Calculated properties

| Compound | Space group | Functional | Result |
|---|---|---|---|
| Cs₂CdBr₃Cl | Immm | r2SCAN+rVV10 shifted to the HSE06 gap | static index of refraction (electronic only) 1.77; high-frequency dielectric constant ε∞ 3.12; refractive index at 589 nm 1.81; birefringence Δn at long wavelengths 0.033; birefringence Δn at 589 nm 0.038; Abbe number 28 |
| lithium actinium thorium nitride LiAcTh₂N₄ | Cmcm | r2SCAN shifted to the HSE06 gap | static index of refraction (electronic only) 2.62; high-frequency dielectric constant ε∞ 6.87; refractive index at 589 nm 2.87; birefringence Δn at long wavelengths 0.144; birefringence Δn at 589 nm 0.357; direct absorption onset at α = 1 μm⁻¹ 2.13 eV |
| Cs2CaCe2Se6 | C2/m | r2SCAN+rVV10 shifted to the HSE06 gap | static index of refraction (electronic only) 2.33; high-frequency dielectric constant ε∞ 5.43; refractive index at 589 nm 2.82; birefringence Δn at long wavelengths 0.226; birefringence Δn at 589 nm 0.599; direct absorption onset at α = 1 μm⁻¹ 2.18 eV |
| strontium hafnium titanium oxide Sr₃HfTi₂O₉ | P3̄m1 | r2SCAN shifted to the HSE06 gap | static index of refraction (electronic only) 2.12; high-frequency dielectric constant ε∞ 4.50; refractive index at 589 nm 2.18; birefringence Δn at long wavelengths 0.000; birefringence Δn at 589 nm 0.001; Abbe number 24 |
| C4H12BKO12Sr | P1 | r2SCAN+rVV10 shifted to the HSE06 gap | static index of refraction (electronic only) 1.56; high-frequency dielectric constant ε∞ 2.44; refractive index at 589 nm 1.58; birefringence Δn at long wavelengths 0.089; birefringence Δn at 589 nm 0.094; Abbe number 70 |
| lithium indium bromide Li₅InBr₈ | F4̄3m | r2SCAN+rVV10 shifted to the HSE06 gap | static index of refraction (electronic only) 1.84; high-frequency dielectric constant ε∞ 3.37; refractive index at 589 nm 1.88; direct absorption onset at α = 1 μm⁻¹ 3.40 eV; computed excess of the optical onset over the energy gap 0.70 eV; direct absorption onset at α = 10 μm⁻¹ 4.88 eV |
| Mn₂NbO₃(PO₄) | Cm | r2SCAN+U shifted to the HSE06 gap | static index of refraction (electronic only) 1.88; high-frequency dielectric constant ε∞ 3.54; refractive index at 589 nm 1.93; birefringence Δn at long wavelengths 0.087; birefringence Δn at 589 nm 0.098; Abbe number 27 |
| thallium lead thulium chloride TlPbTmCl₆ | P3̄1c | r2SCAN+rVV10 shifted to the HSE06 gap | static index of refraction (electronic only) 1.86; high-frequency dielectric constant ε∞ 3.48; refractive index at 589 nm 1.91; birefringence Δn at long wavelengths 0.051; birefringence Δn at 589 nm 0.057; Abbe number 26 |
| CsHgGa2Br8 | R-3 | r2SCAN+rVV10 shifted to the HSE06 gap | static index of refraction (electronic only) 1.99; high-frequency dielectric constant ε∞ 3.97; refractive index at 589 nm 2.05; birefringence Δn at long wavelengths 0.064; birefringence Δn at 589 nm 0.014; direct absorption onset at α = 1 μm⁻¹ 1.05 eV |
| PbSn2I6 | R-3m | r2SCAN+rVV10 shifted to the HSE06 gap | static index of refraction (electronic only) 2.57; high-frequency dielectric constant ε∞ 6.62; refractive index at 589 nm 2.83; birefringence Δn at long wavelengths 0.053; birefringence Δn at 589 nm 0.082; direct absorption onset at α = 1 μm⁻¹ 2.74 eV |
| bismuth magnesium vanadium oxide BiMg₂VO₆ | Cmcm | r2SCAN shifted to the HSE06 gap | static index of refraction (electronic only) 2.00; high-frequency dielectric constant ε∞ 3.99; refractive index at 589 nm 2.05; birefringence Δn at long wavelengths 0.053; birefringence Δn at 589 nm 0.062; Abbe number 26 |
| BaEuAl4O8 | P-31m | r2SCAN shifted to the HSE06 gap | static index of refraction (electronic only) 1.70; high-frequency dielectric constant ε∞ 2.87; refractive index at 589 nm 1.72; birefringence Δn at long wavelengths 0.003; birefringence Δn at 589 nm 0.005; direct absorption onset at α = 1 μm⁻¹ 3.25 eV |